Simulation summary

triclinic CF5NS2 in P-1, #2 ((100)-plane biaxial strain: +1%) was studied in HSE06+BSE, where its binding energy of the lowest direct exciton equals 3.655 eV.
Within r2SCAN meta-GGA, orthorhombic In3Al2Sb2As3 in Imm2, #44 is found to have a formation energy of -0.36 eV per atom.
Within BLYP+D3, KClF6 in R-3m (remark: doubtful) is found to have an electron effective mass of 1.50 electron masses.
Within HSE06 hybrid DFT, trigonal TaMoSi2C4 in P3m1, #156 (at 6 GPa) is found to have a computed band gap of 0.00 eV.
Within GW (G₀W₀@r2SCAN), cubic Cs2InBiI6 in Fm-3m, #225 ((111)-plane biaxial strain: -3%) is found to have a computed smallest direct gap of 1.296 eV.
pyrochlore La2Sn2O7 (uniaxially strained by +3% along [110], zero transverse strain) was studied in DFT (PBEsol), where its energy relative to the unstrained cell equals 9.796 meV/atom and its uniaxial stress, positive in tension equals 7.598 GPa.
hexagonal K4Na2SbBi in P-6m2, #187 was studied in r2SCAN meta-GGA, where its bulk modulus equals 15 GPa.
Within r2SCAN0, Na2SrSe2 in P-3m1 (-2% biaxial strain in the (11-20) plane) is found to have a computed smallest direct gap of 4.398 eV.
wurtzite CdO in P6_3mc, #186 (uniaxially strained by +2% along [11-20], zero transverse strain) was studied in DFT (PBEsol), where its lowest optical phonon at the zone centre (negative if imaginary) equals 56.97 cm⁻¹.
Within DFT (PBEsol), Ag3In2Sn2 in I4mm (+2% biaxial strain in the (001) plane, other dimensions held) is found to have a mean distance to the nearest neighbour of 3.002 Å, a shortest distance from Ag to its first shell of neighbours of 2.838 Å and a longest distance from Ag to its first shell of neighbours of 3.638 Å.
MnFeCo3Ni3 in Cccm (-1% biaxial strain in the (001) plane) was studied in HSE06 hybrid DFT, where its computed band gap equals 0.00 eV.
tetragonal SrCaMo2O8 in I-4, #82 was studied in DFT (PBEsol) (remark: doubtful), where its hole mass (harmonic mean over directions) equals 2.260 m_e.
Within DFT (PBEsol), orthorhombic FeCoB2 in Amm2, #38 is found to have a volume of 7.7 Å³ per atom.
Within r2SCAN meta-GGA, tetragonal WCrO6 in P4/nmm, #129 (at 5 GPa) is found to have a computed band gap of 0.00 eV.
tetragonal Li2YLuS4 in I-4m2, #119 was studied in DFT (PBEsol), where its onset of strong absorption (10 per μm) equals 2.879 eV, its reflectance at 589 nm equals 23.99 %, its refractive index at 589 nm equals 2.920, its extinction coefficient at 589 nm equals 0.000, its refractive index at 193 nm equals 2.502 and its extinction coefficient at 193 nm equals 1.572.
Within DFT-LDA, rock-salt SnSe is found to have a formation energy of -0.44 eV per atom. In the lab, SnSe (Pnma) shows a formation enthalpy of -21.7 kcal/mol (298 K, hot-zone calorimetry).